Computed values

Within rigid-ion Morse (force field), the (001) rutile tin dioxide surface in P42/mnm (thickness t = 4.8 Å) is found to have an E_surf of 2.68 J/m². The (11-20) surface of GaAlP2 in R3m (5.8 Å film) was studied in DFT (PBE), where its E_surf equals 0.87 J/m². Within MEAM (force field), the (110) surface of L10 NiFe in P4/mmm (7.0 Å film) is found to have an E_surf of 2.09 J/m². The (010) surface of ZrSiN2F2 in Fdd2 (7.4 Å film) was studied in DFT (PBEsol), where its E_surf equals 0.96 J/m². Within EAM (force field), the (010) orthorhombic Fe4Ni surface in Fmmm (thickness t = 5.9 Å) is found to have an E_surf of 1.61 J/m². Within PW91, the (11-20) surface of Cd3SeTe2 in P3m1 (4.5 Å film) (remark: doubtful: it includes the strain energy of another functional's geometry) is found to have an E_surf of 0.15 J/m². the (11-20) rhombohedral Ca2PI surface in R-3m (thickness t = 4.3 Å) was studied in PET-MAD-S 1.6 (machine-learned potential), where its E_surf equals 0.65 J/m². Within PBE+D3(BJ), the (11-20) surface of Al3Sb2As in P3m1 (8.6 Å film) (remark: doubtful: it includes the strain energy of another functional's geometry) is found to have an E_surf of 0.74 J/m². the (100) tetragonal tungsten disilicide surface (thickness t = 8.1 Å) was studied in PET-OMat-S (machine-learned potential), where its E_surf equals 2.55 J/m². The (001) surface of W2MoSi6 in C222 (6.6 Å film) was studied in SevenNet-l3i5 (machine-learned potential), where its E_surf equals 1.39 J/m². the (100) rutile-type silica surface (thickness t = 4.2 Å) was studied in PET-OMat-S (machine-learned potential), where its E_surf equals 0.95 J/m². In experiments on SiO2 (amorphous), the mean surface energy is 0.26 J/m² (296 K, total surface energy (enthalpy), heat of solution). the (10-10) wurtzite copper(I) iodide surface (thickness t = 14.9 Å) was studied in DFT (PBE), where its E_surf equals 0.08 J/m². Within DFT (PBE), the (110) B2 nickel monoaluminide surface (thickness t = 12.3 Å) is found to have an E_surf of 1.60 J/m². Within PBE+D3, the (100) orthorhombic InGaAlSb3 surface in Imm2 (thickness t = 6.6 Å) (remark: doubtful: it includes the strain energy of another functional's geometry) is found to have an E_surf of 0.65 J/m². the (010) monoclinic In4P2AsSb surface in Cm (thickness t = 4.3 Å) was studied in DFT (PBEsol), where its E_surf equals 0.44 J/m². The (100) surface of Mg2Hg in Pnma (12.2 Å film) was studied in DFT (PBE) (remark: doubtful: it includes the strain energy of another functional's geometry), where its E_surf equals 0.61 J/m².